## F at a subsurface interstitial site of the Si-terminated hexagonal-phase MoSi2(10-11) surface, weakest-bound of 7 F_ads per cell (9.8 nm⁻²) taken to its lowest-energy F_sub site ≤ 2.15 Å deep, the rest remaining F_ads
rev-vdW-DF2 results
remark: this method missed its lab check on pure metals; a whole plane shifted sideways, so it may depend on the slab's size; reference state: metastable, as a structure with a displaced host atom lies lower
relative energy vs. surface F: 3.82 eV